DFT results

With r²SCAN, we obtain for Ag₂SiTeO₆ (space group R3) a mean atomic volume of 12.3 Å^3/atom.
With HSE, we obtain for the La-Y-Cu-Ga compound LaYCu₂Ga₂ (space group P3̄m1) (lattice fixed to that of LaYCu₂Si₂) a theoretical band-gap energy of 0.00 eV.
With B3PW91, we obtain for VNO (space group P2₁/c) a theoretical smallest valence-to-conduction band gap at the same k-point of 2.052 eV.
Calculations on CaHfIrAl (space group F-43m) with OFR2 yield a ΔHf of -0.46 eV atom⁻¹.
Calculations on Zr₆C₂B (space group P3̄1m) with rMS-RPBEl yield a near-Fermi-level density of states (DOS, window half-width ≈ 0.2 eV) of 0.679 states/eV per atom.
Calculations on K₂MgGeSeS₃ (space group Cm) with GGA-PBEsol yield an electron effective mass m* of 0.63 m_0.
Calculations on K₂NaLiSSe (space group Pmm2) (-0.5% (100) biaxial strain) with r²SCAN yield a lowest ω_opt(Γ) (< 0 if imaginary) of 81.46 1/cm, an average high-frequency dielectric constant of 3.461 and a directionally averaged long-wavelength refractive index of 1.860.
Calculations on the Sc-Ni-Ga compound Sc₂Ni₂Ga (space group Immm) (lattice fixed to that of Sc₂Ni₂Si) with optB88-vdW yield a theoretical band-gap energy of 0.00 eV.